Computed values

A (110) slab of calcium scandium hafnium nitride (CaScHf2N4) (No. 74) (4.6 Å film) was studied in GGA-PBEsol, where its work function equals 2.3 eV.
A (001) slab of LuVO3 perovskite (7.7 Å film) was studied in r²SCAN, where its surface energy equals 1.7 J/m2.